formula & symmetry & case & method & electron affinity [eV] & expt. \\
\hline
RbSbO2 & C2/c & (110) surface, ending in Rb over O, from the bulk band edges & HSE06 hybrid DFT & 0.54 & - \\
Rh2O3(II)-type Fe2O3 & Pbcn & (100) surface, ending in O over Fe, from the bulk band edges & r2SCAN+U & 3.98 & Fe2O3 (α, R-3c): electron affinity = 4.5 eV \\